Calculated properties

crystal, space group, case, functional, remark, result
Nb_4 cluster on the clean TiC(100) surface, -, "most stable cluster geometry obtained, surface reaction not included", RPBE, "the same calculation in r2SCAN+rVV10 missed its lab check; rests on an intact structure that is metastable against reacting with the surface; a cluster reacted with the surface in this method; the heaped form may be barely stable, or a saddle", detachment energy of one atom to an isolated adatom 1.49 eV
fluorinated anatase TiO2(101) bearing F at 5.2 terminal and 5.2 bridging sites per nm², -, "surface F atom (bonded to Ti, and to Hf of the adsorbate; level with the adsorbate-free surface's top heavy atom) beside intact adsorbed HfCl4, adsorbed at an areal density of 0.86/nm²", PBEsol ΔSCF on r2SCAN+rVV10 geometries, "its lab check passed, but had no case like this", "EB(F 1s) (adsorbate-free surface E_vac = 0, calibrated to one experimental line) 691.28 eV"
"two-step (AB) thermal ALD of Pt on single-crystal Pt(111), A = Pt(CH2CHCH2)2, B = (CH3)2NNH2", -, "doses: 10 Pa for 2 s then 100 Pa for 10 s, with 5 s purges", a mean-field microkinetic model on RPBE//rev-vdW-DF2 (worse than guessing on published processes), "this model missed its lab check; the precursor already loosens a ligand as it lands; the model has no sink for the precursor's carbon, so any that stays limits growth; no growth of Pt, with solid C favoured; that may be false, as this functional puts deposition too far uphill", net Pt growth per cycle at 100 °C 0.00 atoms/nm²
gaseous GeBr3I, -, name: tribromoiodogermane, binary-encounter-Bethe (BEB) theory on Hartree-Fock orbitals with an ωB97M-V threshold, this method missed its lab check, maximum total EI cross section 19.3 Å²
"hydroxylated m-HfO2(-111), 2.3 terminal OH nm⁻² and 2.3 bridging OH nm⁻²", -, "ordered monolayer of the aminosilane C10H17NSi (O-H* + R-SiMe2(NMe2) → O-SiMe2R* + HNMe2, R = phenyl), 2.29 molecules/nm², 1 per cell", rev-vdW-DF2, this kind of calculation missed its lab check, "film thickness from the topmost atom of the uncoated substrate to the topmost atom of the monolayer, ignoring hydrogen 4.5 Å"
"aqueous conversion of [TiF(OH)3(H2O)2]⁻ (distorted octahedral, doublet) to [TiF(OH)3]⁻ (tetrahedral, doublet)", -, atom balance closed with H2O(liq), PBE0-D3(BJ)/SMD//B3LYP-D4 with no outer waters, not checked against measurements, Gibbs energy change under standard-state conditions at 25 °C -7.4 kJ/mol
Ni3Si, Pm-3m, Ti on Ni's site, optB86b-vdW on r2SCAN geometries, not checked against measurements, "defect formation energy of dissolved Ti, chemical potentials fixed by bulk Ti and bulk Ni -0.15 eV"
"hydroxylated β-Ga2O3(010), with 5.8 terminal OH and 5.8 bridging OH per nm²", -, "O atom (in C5H7O2; bonded to C, and to Ga of the surface; accepting an H bond from O) of reacted acetylacetone (enol) (split into C5H7O2 (on Ga) and H (on O)), coverage 0.73 per nm²", r2SCAN+rVV10, other products may be lower, d(O–C) 1.28 Å; bond length between adsorbate O and surface Ga 2.04 Å; H···acceptor distance of the hydrogen bond accepted from O 2.13 Å; Δz above the uppermost heavy atom of the adsorbate-free surface -0.3 Å